Q: What does HSE06 on r2SCAN geometries give for an O atom (bonded to 1 In, 2 Ga and 1 Zn; 3.62 Å from the defect) at interstitial H (charge +1; as a hydroxyl; nearest metals In at 2.6 Å, Ga at 2.6 Å, In at 3.0 Å, Ga at 3.0 Å and Zn at 3.5 Å) in InGaZnO₄ (amorphous, low density, 5.53 g/cm³) (remark: such values missed their lab check; a learned potential made the glass; includes a lasting rearrangement of the glass)?
A: The quadrupole coupling C_Q of ¹⁷O is -3.53 MHz.

Task: estimate the transition-state theory on r2SCAN+rVV10 result for tetrakis(tert-butoxo)hafnium adsorbed on clean (111) facet of Pt (1.67 nm² cell, gas at 10 Pa) (remark: its electronic state is in doubt).
Answer: log10 of the equilibrium fractional coverage by the intact molecule, ignoring reactions (250 °C) 0.0

Q: What does r2SCAN on r2SCAN+rVV10 geometries give for the reaction Si-Si + H2O → Si-OH + H-Si of one molecule with one Si-Si bond in hydrogenated amorphous silicon carbide (a-SiC:H, 42 at.% H, Si₄₀C₄₄H₆₀ cell) (at one 2.49 Å bond picked for a low product, with the attacked Si bonded to 1 H, 2 C and 1 Si, and the leaving Si to 3 C and 1 Si at angles of 98°, 107° and 135° to the bond) (remark: the same calculation in r2SCAN+rVV10 missed its lab check on reaction energies; the glass is a bond-switching model)?
A: The reaction energy (from the free gas and the empty glass, negative if favourable) is -1.40 eV.

Task: estimate the PBEsol on r2SCAN geometries result for the recoil ejection of O from the surface of clean NiO(100) (kick along the outward normal to the O atom, which has 5 O-Ni bonds to the surface and is outermost, 1.38 nm² cell at 0 K) (remark: not checked against measurements).
Answer: frozen-atom removal energy (to take neutral O far away with every atom frozen) 6.24 eV